zinc selenogallate [P-42m] was studied in TM, where its E_f equals -0.61 eV per atom.
Within optPBE-vdW, CIn2Sc2 [R-3m] is found to have an E_f of -0.50 eV per atom.